Simulation summary

| crystal | symmetry | method | mean distance from F to its 2 nearest neighbours [Å] |
|---|---|---|---|
| InSb2S4F | C2/m | r2SCAN+D3(BJ) | 2.261 |